1. TiVC2 (C2/m, no. 12), (101) surface: r²SCAN workfunction 4.03 eV
2. β-Nb2N (P-31m, no. 162), (10-11) surface: GGA-PBEsol workfunction 3.47 eV
3. Zr4CN3 (R-3m, no. 166), (01-18) surface: GGA-PBEsol workfunction 2.62 eV
4. CaB4 (P4/mbm, no. 127), (001) surface: r²SCAN workfunction 2.87 eV
5. LuFe4Ge2 (Pnnm, no. 58), (010) surface: r²SCAN workfunction 3.62 eV
6. Ti2Si (I4/mcm, no. 140), (111) surface: r²SCAN workfunction 3.92 eV
7. BiSc8S4 (I4/m), (110) surface: r2SCAN+rVV10 workfunction 3.08 eV
8. Pd8CuAu2 (C2/m, no. 12), (51-1) surface: r²SCAN workfunction 5.21 eV